Q: What does PBE+D3(BJ) give for Cs4MgAs2Cl12 (R-3m, #166) (biaxial ε∥ = -0.5%, (10-10) plane) (remark: doubtful)?
A: The hole conductivity effective mass (directional harmonic mean) is 1.838 m₀.

Task: estimate the MACE-MPA-0+D3(BJ) (machine-learned potential) result for BaSrZr2O6 (P4/mmm, #123).
Answer: E − E(Amm2) 0.55 meV/atom

Task: estimate the EAM (force field) result for CoNiCu (I4mm, #107) (+0.5% uniaxial deformation along [110]).
Answer: volume 11 A^3/atom

Q: What does SevenNet-l3i5 (machine-learned potential) give for Ti3MoSi8 (C222, #21)?
A: The volume is 14 A^3/atom.

Q: What does DFT (PBEsol) give for MgSn2TeO6 (Fm-3m, #225)?
A: The hole conductivity effective mass (directional harmonic mean) is 0.533 m₀.

Q: What does HSE06@PBE give for SnGeSb4S8 (C2/m, #12)?
A: The calculated bandgap energy is 0.8 eV.

Q: What does MACE-MPA-0 (machine-learned potential) give for Ga3PAsSb (P3m1)?
A: The c44 is 27.57 GPa, the polycrystalline Poisson's ratio ν (Hill average) is 0.281, the Vickers hardness (empirical model) is 4.499 GPa, the speed of sound (longitudinal, polycrystalline) is 4.468 km s⁻¹, the isotropic aggregate VS is 2.466 km s⁻¹ and the Debye temperature from elastic wave velocities is 281.0 K.

Task: estimate the SevenNet-l3i5+D3(BJ) (machine-learned potential) result for LaBiAl2O6 (I-42m).
Answer: volume 11 A^3/atom